Mg3CdBeSeTe4 (space group Cm) | r2SCAN | mean electron mass: 0.23 m_e
ordered Ge0.75Sn0.25Se0.25Te0.75 (space group #160) | PBEsol | computed smallest direct gap: 0.379 eV
W2Re3S6Se4 (space group #8), at a pressure of 4 GPa | rev-vdW-DF2 | density of states within about 0.4 eV of the Fermi level: 0.320 states/eV per atom
CuCoRhF6 (space group P312) | PBEsol | volume: 12 Å³/atom
VCu2Ge (space group #139) | PET-OMat-S (machine-learned potential) | energy of formation: 0.1 eV/atom
SnAu2SbBi2 (space group #8), at a pressure of 1 GPa | HSE06 (remark: doubtful: the k-mesh, or the interpolation on it, may be too coarse) | density of states within about 0.2 eV of the Fermi level: 0.294 states/eV per atom
Sr2BiI (space group R-3m) | HISS | computed band gap: 1.7 eV
RhCu2 (space group #63) | PBEsol | energy of formation: 0.1 eV/atom
zinc blende ZnPo | PET-MAD-S 1.6 (machine-learned potential) | energy of formation: -0.3 eV/atom
As2SSe2 (space group #12), at a pressure of 1 GPa | MN12-SX | computed band gap: 1.3 eV; vs lab value: As2SSe2 (amorphous) at ambient pressure: optical gap = 1.62 eV (298 K, glass; edge at 15% transmission, 0.178 cm thick (absorption about 8 cm-1), optical transmission)
YZr7 (space group #71) | MACE-MPA-0 (machine-learned potential) | shear modulus (Hill average): 35.13 GPa | Young's modulus (Hill average): 91.69 GPa | Poisson's ratio (Hill average): 0.305 | longitudinal speed of sound in a polycrystal: 4.477 km/s | transverse speed of sound in a polycrystal: 2.371 km/s | elastic Debye temperature: 272.9 K
Ti2NbHfSi4 (space group #47), keeping the Ti2NbVSi4 lattice | PBEsol | density of states within about 0.2 eV of the Fermi level: 0.506 states/eV per atom
IrRh6In (space group #123), uniaxially strained by -1.5% along [001] | r²SCAN+SOC | volume: 14 Å³/atom
δ′-Ti2N (space group I41/amd) | r2SCAN | density of states within about 0.2 eV of the Fermi level: 0.426 states/eV per atom
Pd4Ag (space group R-3m), -1% uniaxial strain along [11-20] | PBEsol | computed band gap: 0.0 eV
WMo2S2Se2Te2 (space group #156), (0001) plane strained biaxially by -3% | r²SCAN+SOC (remark: doubtful: the gap is so narrow that the bands may be crossed or inverted) | computed band gap: 0.0 eV